DFT results

hexagonal GaN (P6₃mc), wurtzite-type, compressed along [10-10] with transverse and shear stresses relaxed to zero by DFT-r2SCAN => length of the most stretched Ga–N bond at 0% compressive strain 1.949 Å, length of the most stretched Ga–N bond at 0.8% compressive strain 1.946 Å, length of the most stretched Ga–N bond at 2% compressive strain 1.943 Å, length of the most stretched Ga–N bond at 4% compressive strain 1.939 Å, length of the most stretched Ga–N bond at 6% compressive strain 1.936 Å, length of the most stretched Ga–N bond at 8% compressive strain 1.934 Å